First-principles data

## 4H-SiC (P63mc), O on C's site next to a vacancy of Si, on the hexagonal site of C and the quasi-cubic site of Si, net spin 2 μB at charge 0 and 1 μB at charge -1
HISS results
ΔQ (0/-1): 0.77 amu^½ Å
maximum displacement of any atom between the q = 0 and q = -1 geometries: 0.07 angstrom

## interstitial Ca in amorphous Ta2O5, charge +2, mean over cells
r2SCAN meta-GGA results
remark: a learned potential made the glass
q_Bader(Ca) at the migration saddle: 1.58 e
total magnetic moment at the transition state of migration: 0 Bohr magnetons
shortest interatomic distance to Ca at the migration transition state: 2.15 angstrom
E_strain of the glass (transition state of migration): 2.31 eV

## bare Si(100), with buckled dimers (p(2×2)), N atom (bonded to 2 C and Al) of intact adsorbed Al(NMe2)3, coverage 0.85 per nm²
r2SCAN ΔSCF on r2SCAN+rVV10 geometries results
remark: its lab check passed, but had no case like this
N 1s binding energy (referenced to the vacuum level of the adsorbate-free surface, calibrated to one measured line): 403.35 eV

## baddeleyite-type hafnium oxide, Mo substituting for Hf, charge -3, spin 1/2, about C1 symmetry, nucleus: Hf with 7 O at 1.99 to 2.29 Å, 3.89 Å from the atom with the most spin
DD-PBE0 on HSE06 geometries results
remark: hardly checked against measurements for such a metal; this charge is never the stable one; the isotropic part lacks core polarization
Hf-177 isotropic HFCC: 6.51 MHz
axial hyperfine constant b of hafnium-177 with A∥ = a + 2b: 0.28 MHz

## Cu2O(100) with 5.6 bridging OH/nm² (model of native copper oxide), reaction O-H* + Ru(tmm)(CO)3 → O-Ru(CO)3(tmm·H)* (Ru(tmm)(CO)3 = tricarbonyl(trimethylenemethane)ruthenium) at a full inhibitor layer of 3-hexyne (bound by hexyne + H* → C6H11*; 2.8 per nm²), 1.43 nm² cell
r2SCAN+rVV10 results
remark: not checked against measurements
energy of the transition state with respect to the separated reactants: 2.14 eV
barrier height measured from the adsorbed state: 2.67 eV
ΔE‡ shift of the TS level by the inhibitor (inhibited − uninhibited, best site on each): 1.95 eV
reaction energy from the separated reactants to the adsorbed products: 1.27 eV

## Chevrel-phase Mo6SnS8, r2SCAN structure
r2SCAN + spin-orbit coupling + Boltzmann transport with a constant relaxation time results
remark: the same calculation in r2SCAN missed its lab check on Hall coefficients for a constant mean free path; the mean Hall coefficient's sign depends on the scattering that is assumed
low-field ordinary Hall constant at 295 K for a field applied along the a direction (positive if hole-like): -5.59 ×10⁻¹⁰ m³/C
295 K low-field ordinary Hall coefficient (B along c, electrons negative, holes positive): -5.74 ×10⁻¹⁰ m³/C
orientationally averaged weak-field ordinary Hall coefficient at 295 K: -5.64 ×10⁻¹⁰ m³/C

## the aqueous cleavage of the Ge-Ge bond of GeF3-GeH3 (a cluster model of germanium) by HF2⁻, 3 further explicit waters, etchant at 1 mol/L, an alternative to the lowest path found, associative path
ωB97M-V/C-PCM//B3LYP-D4 results
remark: this method missed its lab check; rough, as a constrained structure stands in for a saddle; ωB97M-V's barriers for Ge and SiGe are far above those from measured etch rates
free energy of activation ΔG_act (25 °C, max. rise from reactants or any prior minimum): 132.2 kJ mol⁻¹

## Cl on O's site in amorphous InGaZnO4 (cooled at 270 K/ps), at an O site originally bonded to Zn at 1.89 Å, Zn at 1.95 Å, Zn at 2.10 Å, In at 2.17 Å
r2SCAN meta-GGA results
remark: a learned potential made the glass; not checked against measurements; one site in one model; includes a lasting rearrangement of the glass
reaction energy ΔE for V_O (charge 0) + ½Cl2 → filled site (charge +1) with E_F at the conduction band minimum (negative if favourable): -2.84 eV
reaction energy ΔE for V_O (charge +2) + ½Cl2 → filled site (charge +1) with E_F at the conduction band minimum (negative if favourable): -3.04 eV

## N_O in a-Ga2O3, at an O site originally bonded to Ga at 1.86 Å, Ga at 1.86 Å, Ga at 1.91 Å
DD-PBE0 results
remark: a learned potential made the glass; not checked against measurements, and a related check on crystals missed; a single hole may be bound too weakly; one site in one model
E_c − ε(0/−): 2.34 eV
ε(0/−) − E_v: 2.64 eV

## SrSnO3 crystallized in a perovskite lattice, (111) film at 0% biaxial strain, space group Pnma
r2SCAN+rVV10 results
remark: not checked against measurements
average Sr–ligand bond length: 2.672 angstrom
shortest bond distance involving strontium: 2.509 angstrom
Sr-site ECoN: 8.4
largest deviation of Sr from its ideal lattice site: 0.16 angstrom
average Sn–ligand bond length: 2.057 angstrom
shortest bond distance involving tin: 2.056 angstrom

## cleavage of hydrogen from surface-bound SiH2Cl, with SiHCl and H both staying adsorbed, on CoSi2(111) terminated by silicon
harmonic transition-state theory on RPBE//rev-vdW-DF2 results
log10 k_fwd (s⁻¹) at 200 °C: 11.1
log10 k_fwd (s⁻¹) at 300 °C: 11.4
log10 k_fwd (s⁻¹) at 400 °C: 11.6
log10 of the reverse rate constant in s⁻¹ at 300 °C, per site at unit coverages: 8.1

## S at the coincidence interface of Ir(111) with Ti-terminated TiN(111), most stable site, one solute atom per 1.02 nm², matched at 16:13 surface cells, rotated by 13.9°, TiN strained by 0.8% and 0.8%
r2SCAN meta-GGA results
remark: an idealized interface, with no sites tried inside the TiN
closest S-Ir separation at the solute atom: 2.23 angstrom
closest S-Ti separation at the solute atom: 2.29 angstrom
atoms-in-molecules (AIM) charge of the S solute atom: -0.75 e
local magnetic moment of the S solute from Hirshfeld analysis: 0.00 Bohr magnetons
volume of the Voronoi polyhedron around the S solute: 14.6 Å³